Rh(111) (clean), band of the Ti-Cl stretch of Cl bonded to Ti (one mode per cell) at the reacting site before the step TiCl3* → TiCl2* + Cl* (earlier: TiCl4 dissociates at its bond to Cl), 1.0 nm² surface cell by GGA-PBEsol (remark: not checked against measurements) => out-of-plane IR intensity per cell 33 km/mol
Mo(110) (clean), band of the C-O stretch of O bonded to C and two Mo (the 2nd highest in wavenumber of 3 such; one mode per cell) at the reacting site after the step Ru(dmbd)(CO)3 → Ru(dmbd)(CO)2* + CO* (dmbd = 2,3-dimethylbutadiene), 1.1 nm² surface cell by GGA-PBEsol (remark: not checked against measurements; the product may have lower forms) => out-of-plane IR intensity per cell 3.8 km/mol
adsorbate-free AlN(10$\bar{1}$0), band of the C-H stretch of CH3 bonded to Al and Si (one mode per cell) at the reacting site after the step SiMe3(NMe2) → SiMe3* + NMe2*, 0.9 nm² surface cell by r²SCAN+rVV10 (remark: not checked against measurements; the product may have lower forms) => out-of-plane IR intensity per cell 0.1 km/mol
β-Si3N4(0001) with 6.0 NH2 and 6.0 NH per nm², band of the Si-N stretch of NH2 bonded to Si (mixed with the motion of the slab's own bonds; 4 modes per cell) at the reacting site before the step N-H* + HfCl4 → N-HfCl3* + HCl, 1.5 nm² cell by rev-vdW-DF2 (remark: not checked against measurements) => out-of-plane IR intensity per cell 77 km/mol
α-cristobalite SiO2(101) with 4.9 single silanols per nm², band of the antisymmetric C-H stretch of CH3 bonded to Si (6 modes per cell) at the reacting site before the step O-SiMe3* + [AlMe2(OiPr)]2 → O-Al2Me3(OiPr)2* + SiMe4 (earlier: SiMe3(NMe2) binds at O-H and loses NMe2 as HNMe2), 1.6 nm² cell by rev-vdW-DF2 (remark: not checked against measurements) => out-of-plane IR intensity per cell 14 km/mol
Al(111) (clean), band of the twist of CH2 bonded to C and Ru (mixed with the rock of CH2 bonded to C and Ru; the higher in wavenumber of 2 such; one mode per cell) at the reacting site after the step Ru(dmbd)(CO)3 → Ru(dmbd)(CO)2* + CO* (dmbd = 2,3-dimethylbutadiene), 1.1 nm² surface cell by rev-vdW-DF2 (remark: not checked against measurements; the product may have lower forms) => out-of-plane IR intensity per cell 0.0 km/mol
Si(100)-(2×1), with one NH2 and one H on each dimer, and every NH2 on the same side of the row, band of the rock of NH2 bonded to Si (4 modes per cell), 1.2 nm² cell by rev-vdW-DF2 (remark: not checked against measurements) => out-of-plane IR intensity per cell 0.1 km/mol
p(2×2)-O on Ru(0001) at a quarter monolayer in hcp hollows, band of the antisymmetric deformation of CH3 bonded to Ru (mixed with the antisymmetric deformation of CH3 bonded to In; 2 modes per cell) at the reacting site after the step InMe3 → InMe2* + Me*, 1.0 nm² surface cell by rev-vdW-DF2 (remark: not checked against measurements; the product may have lower forms) => out-of-plane IR intensity per cell 0.0 km/mol
Si$_{0.5}$Ge$_{0.5}$(100) with each dimer bearing OH at its Si end and H at its Ge end, on alternating sides from dimer to dimer along the row, band of the Mo-Cl stretch of Cl bonded to Mo (mixed with the skeletal bend at Mo bonded to Cl and three O; one mode per cell) at the reacting site after the step O-H* + MoO2Cl2 → O-MoO2Cl* + HCl, 1.2 nm² surface cell by GGA-PBEsol (remark: not checked against measurements; one random arrangement of the alloy; the product may have lower forms) => out-of-plane IR intensity per cell 42 km/mol
OH-covered monoclinic HfO$_2$($\bar{1}$11) (2.3 terminal OH nm⁻², 2.3 bridging OH nm⁻²), band of the antisymmetric Mo-C stretch of C bonded to Mo and O (the lower in wavenumber of 2 such; 2 modes per cell) at the reacting site after the step Mo(CO)6 → Mo(CO)5* + CO, 1.3 nm² surface cell by rev-vdW-DF2 (remark: not checked against measurements; the product may have lower forms) => out-of-plane IR intensity per cell 1.2 km/mol
surface-hydroxylated α-Al$_2$O$_3$(0001) with bridge-bonded OH at an areal density of 15.3 nm⁻², band of the rock of CH3 bonded to Al (mixed with the bend of OH bonded to two Al; the lower in wavenumber of 2 such; one mode per cell) at the reacting site after the step O-SiMe3* + AlMe3 → O-AlMe2* + SiMe4 (earlier: SiMe3(NMe2) binds at O-H and loses NMe2 as HNMe2), 1.4 nm² surface cell by rev-vdW-DF2 (remark: not checked against measurements; the product may have lower forms; less sure, as it couples to atoms that were held) => out-of-plane IR intensity per cell 1.7 km/mol
a-InGaZnO$_4$ terminated by OH at an areal density of 6.9 nm⁻², band of the C-C stretch of CH3 bonded to C (mixed with the rock of CH3 bonded to C; the higher in wavenumber of 2 such; one mode per cell) at the reacting site before the step O-AlMe(OiPr)* + H2O → O-Al(OH)(OiPr)* + CH4 (earlier: AlMe2(OiPr) monomer binds at O-H and loses Me as CH4), 1.2 nm² surface cell by GGA-PBEsol (remark: not checked against measurements; one small patch, and a learned potential made the glass) => out-of-plane IR intensity per cell 0.6 km/mol
Ir(111) (clean), band of the in-plane vibration of H bonded to three Ir (the higher in wavenumber of 2 such; one mode per cell) at the reacting site before the step OMe* + H* → MeOH (earlier: MeOH dissociates at a bond to H), 1.0 nm² surface cell by rev-vdW-DF2 (remark: not checked against measurements) => out-of-plane IR intensity per cell 0.0 km/mol